DFT results

According to DFT (r2SCAN), BaSrAuGe [R3m] has a crystal density of 5.343 g/cc, a nearest-neighbor distance averaged over all atoms of 2.979 Å, a lattice constant a of 4.570 Å, a unit-cell parameter c of 25.49 Å and a mean bond length between the Au site and its 3 nearest neighbours of 2.640 Å.
According to MACE-MPA-0 (machine-learned potential), akimotoite (magnesium metasilicate) (+2.25% shear strain between [11-20] and [0001]) has an E_strained − E_unstrained of 1.343 meV per atom and a τ_shear of 2.111 GPa.
At the DFT (LDA) level, NaCl-type scandium phosphide shows an arithmetic mean of the Voigt and Reuss shear moduli of 69.13 GPa, a VRH Young's modulus of 171.5 GPa, an elastic tensor component C11 of 255.4 GPa, an elastic tensor component C12 of 37.18 GPa, an elastic tensor component C44 of 50.50 GPa and a maximum phonon frequency at Γ (simulation cell) of 341.0 cm⁻¹.
According to SevenNet-l3i5 (machine-learned potential), CaZnGe [P6_3mc] (at 0.5 GPa) (remark: doubtful: it relaxed to a cell whose proportions differ from the given one's by over 8%) has an average volume per atom of 22 Å^3/atom.
According to SevenNet-l3i5+D3(BJ) (machine-learned potential), Lu3BiO4Br4 [I4mm] has an arithmetic mean of the Voigt and Reuss shear moduli of 22.30 GPa, a VRH Young's modulus of 56.22 GPa, a maximum phonon frequency at Γ (simulation cell) of 607.7 cm⁻¹, an enthalpy of mixing ΔH_mix from the P4/nmm end members LuOBr and BiOBr of 13.20 meV per atom and a Voigt-Reuss-Hill Poisson ratio ν_VRH of 0.260.
According to WC, LaPdIn2Si [Imm2] (remark: doubtful: it includes the strain energy of another functional's geometry) has a ΔE_f of -0.6 eV/atom.
According to DFT (r2SCAN), RbTcF6 [Fm-3m] (remark: without LO-TO splitting) has a highest optical phonon frequency at Γ of 670 cm⁻¹.
At the DD-r²SCANH level, Rb2KTlI4 [P2/m] (+2.4% uniaxial strain along [100]) shows a computed minimum vertical band gap of 5.626 eV.